DFT results

diamond cubic Si (Fd-3m), interstitial Rh, net spin 2 μB at charge +1 and 1 μB at charge 0 by HISS + one-dimensional multiphonon theory with HSE06 coupling (remark: from an extrapolated curve; such values missed their lab check badly, and real capture can be far faster) -> hole capture cross section by direct multiphonon emission at 300 K for the defect in charge state 0 2e-16 cm²
indium gallium zinc oxide (InGaZnO4) (P2/m), Se_O defect, cation-ordered structure, O site coordinated by 1 Ga + 3 In, average distance 2.15 Å, total magnetic moment 1 μB for q = +3 and 0 μB for q = +2, metastable configuration for q = +2 by HSE06 + one-dimensional multiphonon theory (remark: it has rearranged away from the named sites; one charge is never the lowest (negative U); an unsure charge correction; one vibration describes it poorly; from an extrapolated curve; other routes probably dominate; such values missed their lab check badly, and real capture can be far faster) -> direct NMP electron capture cross section, 300 K, charge state +3 3.5e-15 cm², direct NMP electron capture cross section, 150 K, charge state +3 2.1e-15 cm², direct NMP electron capture cross section, 450 K, charge state +3 4.8e-15 cm², electron capture coefficient C_n at 300 K by direct multiphonon capture, initial charge state +3 8.2e-08 cm³/s, apparent activation energy for thermally activated electron capture, from σ_n(T) near 300 K, capture at charge +3 0.02 eV
monoclinic hafnium(IV) oxide (P2_1/c), S_O defect, at the O site with 3 Hf neighbors (average distance 2.08 Å), spin moment 0 μB in the 0 charge state and 1 μB in the -1 charge state by HISS + one-dimensional multiphonon theory with HSE06 coupling (remark: from an extrapolated curve; near or past the s-wave limit, so it only shows fast capture; such values missed their lab check badly, and real capture can be far faster) -> direct NMP electron capture cross section, 300 K, charge state 0 3.4e-15 cm²
corundum (aluminum(III) oxide), Ru_Al defect, spin state with total moment 1 μB for defect charge -4 and 0 μB for defect charge -5 by r2SCAN + one-dimensional multiphonon theory with HSE06 coupling (remark: one charge is never the lowest (negative U); an unsure charge correction; the repulsion is overstated; such values missed their lab check badly, and real capture can be far faster) -> direct NMP electron capture cross section, 300 K, charge state -4 1.5e-23 cm²
β-Si3N4 (P63/m), Ge on Si's site next to a vacancy of N, on the N site with 3 Si neighbours at a mean 1.73 Å, net spin 0 μB at charge +1 and 1 μB at charge 0, in a metastable form at charge +1 by HISS + one-dimensional multiphonon theory with HSE06 coupling (remark: such values missed their lab check badly, and real capture can be far faster) -> hole capture cross section by direct multiphonon emission at 300 K for the defect in charge state 0 7.6e-24 cm²
4H-carborundum, Ti_Si-V_C pair, on a hexagonal C lattice site and a quasi-cubic Si lattice site, total spin moment 0 μB in the +2 charge state and 1 μB in the +1 charge state by r2SCAN + one-dimensional multiphonon theory with HSE06 coupling (remark: from an extrapolated curve; other routes probably dominate; such values missed their lab check badly, and real capture can be far faster) -> direct NMP electron capture cross section, 300 K, charge state +2 4.7e-24 cm²
wurtzite GaN (P63mc), F on N's site, net spin 1 μB at charge +1 and 0 μB at charge 0 by DD-r2SCAN + one-dimensional multiphonon theory with HSE06 coupling (remark: one charge is never the lowest (negative U); near or past the s-wave limit, so it only shows fast capture; such values missed their lab check badly, and real capture can be far faster) -> direct NMP electron capture cross section, 300 K, charge state +1 5.4e-12 cm²